Computed values

Within ωB97X-D3(BJ), gaseous ReF5⁻ (quartet, anion of: rhenium pentafluoride) is found to have a minimum Re–F distance between central atom and ligand of 1.912 Å, a maximum centre-to-ligand Re–F distance of 1.943 Å, a smallest F–Re–F valence angle of 85 deg and a maximum F-Re-F angle of 175 deg.
gaseous ReF6⁻ (triplet, anion of: rhenium hexafluoride) was studied in ωB97X-D3(BJ), where its minimum Re–F distance between central atom and ligand equals 1.877 Å, its maximum centre-to-ligand Re–F distance equals 1.930 Å, its smallest F–Re–F valence angle equals 90 deg and its maximum F-Re-F angle equals 180 deg.